formula; case; method; remark; result
amorphous oxide of Ga and Zn in the atomic ratio 1:1; "Zn atom (bonded to 4 O and 1 H; to 4 O without the defect; 2.19 Å from the defect) at interstitial H (charge -1; as H on metal; nearest metals Ga at 1.6 Å, Zn at 2.2 Å, Ga at 2.5 Å, Zn at 2.9 Å and Zn at 3.0 Å)"; LAK on r2SCAN geometries; "such values missed their lab check; a learned potential made the glass; usually not the lowest form at this charge"; quadrupole coupling C_Q of ⁶⁷Zn -19.0 MHz
substitutional Ge on the Ga site at the 180° domain wall lying in the (213̄0) plane of wurtzite GaN; IDB* with kinks 2.5 u.c. apart, migration step = shift of the existing kinks, q = +1, A_wall = 87 Å² per defect; r2SCAN+rVV10; -; "shortest bond of Ge (at its best place at the wall) 1.86 Å; Bader charge of Ge (at its best place at the wall) 2.10 e; shortest bond of Ge (in its preferred domain) 1.88 Å; Bader charge of Ge (in its preferred domain) 2.07 e"
β-Si₃N₄(0001) with 6.0 NH₂/nm² and 6.0 NH/nm²; "band of the Si-N stretch of NH bonded to Hf and Si (mixed with the motion of the slab's own bonds; twist of NH2 bonded to Hf and Si; 2 modes per cell) at the reacting site before the step N-Hf(NH2)(NMe2)2* + NH3 → N-Hf(NH2)2(NMe2)* + HNMe2 (earlier: Hf(NMe2)4 binds at N-H and loses NMe2 as HNMe2, then NH3 replaces the grafted group's NMe2 with NH2, releasing HNMe2), cell area 1.5 nm²"; PBEsol; -; mean length of the stretching bonds 1.708 Å
amorphous In-Ga-Zn oxide (In:Ga:Zn = 2:1:2); "Zn atom (neighbours O at 1.85, 1.94, 2.02 and 2.04 Å; nearest metal Zn at 2.84 Å; 2.36 Å from the defect) at an O vacancy (charge +2; the missing O was bonded to 1 In, 1 Ga and 2 Zn; nearest metals Ga at 2.1 Å, Zn at 2.4 Å, In at 2.6 Å, Zn at 2.8 Å and In at 3.1 Å)"; r²SCAN; "not checked against measurements; a learned potential made the glass; includes a lasting rearrangement of the glass; without the cell's charged background, about 0.2 eV higher per unit of positive charge; with the core hole its sign may differ"; "initial-state Zn 1s binding-energy shift (relative to its element's mean in the defect-free film) 0.25 eV; initial-state Zn 1s binding-energy shift (relative to the same atom without the defect) 0.47 eV"